First-principles data

Crystal & System & Functional & Remark & Result \\
\hline
H-terminated Si(100)-(2×1), one H per surface dimer atom & reaction Si2H6 → SiH2(SiH3)* + H* (opening one of the surface's Si-Si bonds), lateral cell area: 1.18 nm² & optB88-vdW//r²SCAN+rVV10 & r2SCAN+rVV10 missed its lab check on barriers & transition-state energy relative to the adsorbed state 2.19 eV; transition-state energy referenced to the reactants at infinite separation 1.73 eV \\
solid Ga(C17H32N3)(Me)2 (C17H32N3 has SMILES CCN(CC)C(=NC1CCCCC1)[N-]C1CCCCC1) & hypothetical molecular crystal built by substitution into the Al analogue's structure, C2/c, 2 f.u. per primitive cell & rev-vdW-DF2 & - & ρ$_{calc}$ 1.227 g cm⁻³; length of the unique-axis lattice vector 10.417 angstrom \\
non-crystalline In-Ga oxide of metal composition In:Ga = 1:2 & In atom (bonded to 5 O; 3.67 Å from the defect) at an O vacancy (charge 0; the missing O was bonded to 2 In and 2 Ga; nearest metals Ga at 1.8 Å, In at 1.8 Å, Ga at 2.2 Å, In at 2.8 Å and Ga at 3.5 Å) & r²SCAN & not checked against measurements; a learned potential made the glass; includes a lasting rearrangement of the glass; with the core hole its sign may differ & In 1s binding energy shift without final-state effects, relative to the In average in the defect-free film 0.20 eV; ΔE$_B$(In 1s, initial state) with respect to the same site in the defect-free cell 0.26 eV \\
the reaction Mo(OH)N* + H* → MoN* + H2O* on Mo/N-terminated β-Mo2N(001) & - & harmonic transition-state theory on rev-vdW-DF2 & this method missed its lab check on barriers; the program warned about an electronic state; the saddle is only one stage's, and another may be higher; DFT didn't follow the whole path & base-10 logarithm of the per-site forward rate constant in s⁻¹ at 200 °C and unit coverages -12.0; base-10 logarithm of the per-site forward rate constant in s⁻¹ at 300 °C and unit coverages -7.5; base-10 logarithm of the per-site forward rate constant in s⁻¹ at 400 °C and unit coverages -4.4; log10(k$_{rev}$/s⁻¹) at 300 °C, per site at unit coverages 7.2 \\